1. Mo2LiN3 [R-3m, No. 166]: DFT (PBEsol) net moment 0.00 μB per atom
2. BePO2N [Cc, No. 9]: r²SCAN, static, by perturbation theory largest static d for like polarisations 1.19 pm/V, powder-averaged static d 0.71 pm/V
3. Sc6O5N [P-3m1, No. 164]: isotropic Eliashberg theory in r²SCAN superconducting temperature by isotropic Eliashberg theory 14.0 K
4. ThLaAs2 [R-3m, No. 166], spin-orbit: if heavy: Ziman's formula (on r²SCAN's electron-phonon coupling, with PBEsol's spin-orbit correction) rise of the phonon-limited resistivity with temperature at 300 K in r2SCAN, with any correction for spin-orbit coupling 0.354 % per K
5. TiO [P-62m]: DFT (PBEsol) shear modulus 145 GPa, Young's modulus 362 GPa
6. Ru2YHoB4 [Pmn21, No. 31]: DFT (r2SCAN) logarithmic mean energy of the phonons that couple in r2SCAN 25.1 meV, London penetration depth without defects in r2SCAN 139 nm, coherence length without defects in r2SCAN 4 nm, spread of the superconducting gap over the Fermi surface in r2SCAN 46 %, product of λ and the phonons' mean square energy in r2SCAN 1617 meV², thermodynamic critical field at 0 K 390 mT
7. LuAgMgTe3 [P63mc], temperature: 600, bands: hse06, doping: 19: r²SCAN's bands fitted to HSE06's (with spin-orbit coupling) band gap of the bands used, in HSE06 with spin-orbit coupling, negative for an overlap 1.72 eV
8. InPS [P213], temperature: 300: Boltzmann equation in PET-MAD, on a structure that the potential relaxed and DFT didn't share of the lattice thermal conductivity that is tunnelling between modes at 300 K by the Boltzmann equation in a learned potential 8.00 %, share of the heat-carrying phonons' scattering that is by four-phonon collisions at 300 K by the Boltzmann equation in a learned potential 16.0 %, free path beyond which half of the heat is carried at 300 K by the Boltzmann equation in a learned potential 34.9 nm, lattice thermal conductivity along a at 300 K by the Boltzmann equation in a learned potential 1.92 W/(m K), lattice thermal conductivity along b at 300 K by the Boltzmann equation in a learned potential 1.92 W/(m K), lattice thermal conductivity along c at 300 K by the Boltzmann equation in a learned potential 1.92 W/(m K)